crystal & space group & functional & electron-phonon coupling strength \\
\hline
NiAs-type SbTi & - & linear response in PBEsol & 0.33 \\
S2ScY & R-3m & linear response in r2SCAN & 0.78 \\
B2Be2W3 & Immm & linear response in PBEsol & 0.41 \\
AsBNb2 & P63/mmc & linear response in PBEsol & 0.30 \\
tetragonal AsGe & - & linear response in PBEsol & 0.47 \\
CaLa3P2Se2 & R-3m & linear response in PBEsol & 0.13 \\
AgPd3O3 & Pmm2 & linear response in PBEsol & 0.30 \\
B32 CdLi & - & linear response in PBEsol & 0.40 \\
GeHTh & Cmcm & linear response in PBEsol & 0.52 \\
LiPd2Tc3 & P-6m2 & linear response in PBEsol & 0.86 \\
MgRh4Y & F-43m & linear response in PBEsol & 0.53 \\
ε-Ti2N & P42/mnm & linear response in PBEsol & 0.31 \\
BaCu2Ga & P63/mmc & linear response in PBEsol & 0.62 \\
AsCaPt3 & P4/nmm & linear response in r2SCAN & 0.93 \\
AcNi & P63/mmc & linear response in PBEsol & 0.49 \\
Ge3Y & Cmcm & linear response in PBEsol & 0.56 \\
BaNa2Zn & P4mm & linear response in PBEsol & 0.22 \\
CdHgPb3 & I4mm & linear response in PBEsol & 1.16 \\
BaRu2Sb2 & I4/mmm & linear response in PBEsol & 0.18 \\
B3C5Y2 & Amm2 & linear response in PBEsol & 0.54 \\
LaAgCd & P-62m & linear response in r2SCAN & 0.80 \\
CuLa2 & C2/m & linear response in PBEsol & 1.01 \\
RhZr2 & I4/mcm & linear response in PBEsol & 1.62 \\
LiMg2Zr & P-6m2 & linear response in PBEsol & 0.59 \\